Calculated properties

When V₂Pt₃SSe₉ [P3m1, no. 156] (under +0.75% shear between [0001] and [11̄00]) is calculated with PBE+D3(BJ), the density of states within about 0.4 eV of the Fermi energy is 0.476 states/eV per atom, the spin polarization P close to the Fermi level is 63.75 %, the largest on-site spin moment is 1.454 Bohr magnetons, the strain energy per atom is 0.094 meV atom⁻¹ and the stress in shear is 0.209 GPa.
When TiNbGe₂Si₂ [F222, no. 22] is calculated with DFT-PBEsol, the average volume per atom is 14.9 A^3/atom.